Calculated properties

theta-Al2O3 (space group C2/m) (+4.5% biaxial strain in the (001) plane) was studied in PET-OMat-S (machine-learned potential), where its strain energy Es equals 47.64 meV/atom and its direction-averaged in-plane stress σip (positive for tension) equals 16.82 GPa.
Ge₂SiN₄ (space group #160) was studied in SevenNet-0 (machine-learned potential), where its formation energy from the elements equals -0.28 eV per atom.